Q: What does DFT (PBEsol) give for a Pd_Ni^× center in In2 Ni1 Pd1 (Fm-3m) (cell size N_atoms = 32)?
A: The electronic DOS in a window of about ±0.4 eV centered on the Fermi energy is 0.424 states/eV per atom.

Task: estimate the r2SCAN+D3(BJ) result for Se5 Te1 V3 (Cm).
Answer: electronic DOS in a window of about ±0.4 eV centered on the Fermi energy 0.535 states/eV per atom and energy relative to the composition-weighted average of VTe2 and VSe2 in their C2/m forms -22.16 meV/atom